crystal, space group, case, method, mean distance between the dopant and its 3 nearest neighbours [Å], relative change in mean atomic volume [%]
AuKI4O12, P1, "Sn_I (site 3 of 4), 8.33% Sn substitution", r2SCAN, 2.015, -4.531